Crystal  Space group  Functional  ⟨d<sub>NN</sub>⟩ (Bi site, 6-fold coordination) [Å]
BiNbO<sub>6</sub>Sr<sub>2</sub>  C2/m  HSE06  2.336
Bi<sub>2</sub>Se<sub>2</sub>Te  C2/m  r²SCAN+D3(BJ)  3.017
Bi4SnTe4  C2/m  r2SCAN  3.184
Bi<sub>4</sub>GeSe<sub>3</sub>  P2/c  r2SCAN  3.043
Bi<sub>2</sub>O<sub>5</sub>  C2/c  r2SCAN  2.131
Ag<sub>2</sub>BiGaGeO<sub>6</sub>  C2  r2SCAN  2.345